WC predicts that the (110) surface of AuCu2 in I4/mmm (10.8 Å film) (remark: doubtful: it includes the strain energy of another functional's geometry) has a surface energy per unit area of 1.6 J/m^2.
r2SCAN+SOC gives the (110) surface of Zr2AuZn in P4/mmm (4.4 Å film) an electronic density of states near the Fermi level (within about 0.2 eV) of 1.741 states/eV per atom.
HSE gives the (11-20) surface plane of InSbSe2 in R-3m, #166 (6.2-Å-thick slab) a computed band gap E_g of 0.0 eV.
r²SCAN gives La3Al2Ge4 in C2/m a heat of formation of -0.7 eV per atom.
HSE predicts that the (110) surface of TiPdNiSn in F-43m (6.6 Å film) (remark: doubtful: it includes the strain energy of another functional's geometry) has a surface energy per unit area of 1.5 J/m^2.
r²SCAN gives a two-dimensional (2D) nanosheet of WMoSSe3 in Pmc21, #26 (N = 2 layers) (remark: doubtful) an electron affinity of 4.2 eV.
r²SCAN predicts that the (100) surface plane of LaCu2P2 in I4/mmm, #139 (7.7-Å-thick slab) has an electronic density of states near the Fermi level (within about 0.2 eV) of 0.312 states/eV per atom.
HSE gives the (110) surface plane of Fe3PtPd2 in Pmmm, #47 (6.5-Å-thick slab) (remark: doubtful) a near-E_F spin polarization of -31.13 %.
vdW-DF3-opt1 predicts that the (11-20) surface plane of Mo2Ru3Ni in P3m1, #156 (8.1-Å-thick slab) has a computed band gap E_g of 0.0 eV.
r2SCAN+D3(BJ) predicts that a Br-for-Se substitution (Br_Se) (next to 1 Hf and 2 Sn) in Hf2ZrSn2Se10 in P-1, #2 (1 out of 20) has a length of lattice vector a of 3.781 angstrom, a b-axis length of 7.336 angstrom, a lattice constant c of 14.71 angstrom, a mean distance between the dopant and its 3 nearest neighbours of 2.896 angstrom and a relative variation of the volume per atom of 0.787 %.
LDA gives the (001) surface plane of ScGe3 in Cmcm, #63 (3.8-Å-thick slab) (remark: doubtful: it includes the strain energy of another functional's geometry) a surface energy per unit area of 1.1 J/m^2.
HSE gives the (110) surface plane of Mg5Pd4Ni in P4/mmm, #123 (8.5-Å-thick slab) a computed band gap E_g of 0.0 eV.
r²SCAN gives LaYMg2Cd4 in P4/mmm, #123 an elastic Debye temperature θ_D of 239.3 K.
HSE predicts that ordered CdSe0.5Te0.5 in I-42d, #122 has a computed maximum gap around the Fermi energy of 1.417 eV and a computed energy of the lowest unoccupied state relative to the highest occupied state of 1.417 eV.
HISS gives the (001) surface plane of Ca3FeN3 in Cmcm, #63 (5.0-Å-thick slab) a largest atomic spin magnetic moment of 2.489 Bohr magnetons.
r²SCAN gives MgRh2Al in P4/mmm a length of lattice vector a of 3.012 angstrom and a lattice constant c of 6.131 angstrom.